DFT results

We ran hybrid DFT (HSE06) on ordered AlAs$_{0.25}$Sb$_{0.75}$ in #38 and found that its energy relative to the I-42m ordering is 13.39 meV per atom.
We ran WC on ordered CuIn$_{0.5}$Al$_{0.5}$Se$_{2}$ in #5 (remark: doubtful: it includes the strain energy of another functional's geometry) and found that its energy relative to the I-42m ordering is -1.750 meV per atom.
We ran HSEsol on AgCuIn$_{2}$S$_{4}$ in #5 (remark: doubtful: it includes the strain energy of another functional's geometry) and found that its energy relative to the I-42m ordering is 0.048 meV per atom.
We ran hybrid DFT (HSE06) on Ni$_{3}$GeS$_{4}$ in #25 (remark: doubtful: it includes the strain energy of another functional's geometry) and found that its energy relative to the I-42m ordering is 30.48 meV per atom.
When In3AlSb4 in Amm2 is calculated with PET-OMat-S (machine-learned potential), the energy relative to the I-42m ordering is 7.198 meV per atom.
When Ag$_{2}$Li$_{2}$TiS$_{4}$ in #39 is calculated with DFT-LDA (remark: doubtful: it includes the strain energy of another functional's geometry), the energy relative to the I-42m ordering is -24.88 meV per atom.
When MgGa$_{2}$GeN$_{4}$ in #25 is calculated with hybrid DFT (HSE06), the energy relative to the I-42m ordering is 64.67 meV per atom.
When MnFe$_{3}$N$_{4}$ in #25 is calculated with RPA@r²SCAN, the energy relative to the I-42m ordering is 0.026 meV per atom.